Formula & Space group & Case & Theory & Surface energy γ [J/m^2] \\
\hline
(101)-oriented SrAg₂Se₂ surface & I4₁/amd & - & r²SCAN & 0.4 \\
TiGeSi & Cmcm & (010) surface & r²SCAN & 1.2 \\